Within r²SCAN, Li<sub>4</sub>Mg<sub>2</sub>GaAl (Cmm2, #35) is found to have a weight resistivity due to phonon scattering (T = 300 K) of 18.9 μΩ cm g/cm³.